Calculated properties

MS-B86bl predicts that tetragonal MgZr2Cu intermetallic (P4mm) has an E_form of -0.1 eV/atom. r²SCAN gives tetragonal Co2CaSi2N (I4/mmm) an E_form of -0.7 eV/atom. HSE predicts that cubic calcium indium gallium oxide Ca6InGaO2 (Fm-3m) has an E_form of -1.4 eV/atom. GAM gives orthorhombic Pb4SrSe4S (Immm) an E_form of -0.7 eV/atom. PET-OMAD-S (machine-learned potential) predicts that orthorhombic zirconium platinum iridium silicide Zr2PtIrSi2 (Pmn2_1) has an E_form of -1.2 eV/atom. LAK predicts that orthorhombic hafnium titanium aluminum carbide HfTi2AlC4 (Pmmm) has an E_form of -0.5 eV/atom. MACE-MPA-0 (machine-learned potential) predicts that tetragonal RePt3 intermetallic (I4/mmm) has an E_form of 0.0 eV/atom. GGA-PBEsol predicts that hexagonal CaZnAl intermetallic (P-62m) has an E_form of -0.3 eV/atom.